In the lab, O2Si (phase not stated) shows an electron affinity of 0.9 eV. According to PBE+D3(BJ), the (100) face of low cristobalite (O2Si) (5.1 Å film) has an electron affinity of 2.9 eV.
At the r2SCAN meta-GGA level, a neutral S-on-Zr antisite in a sheet of ZrS2 (under -0.75% of biaxial strain in its plane, 36-atom cell) (remark: doubtful) shows an electron affinity of 5.2 eV.